compound, case, theory, remark, apparent activation energy relative to the gas-phase reactant [eV]
reaction NH₃* → NH₂* + H* on Ru(10-15) precovered with 1.2 DMPD per nm², "1.69 nm² cell, dmpd: 2,4-dimethylpentadienyl", RPBE//rev-vdW-DF2, any barrier to entering the layer is left out, 0.40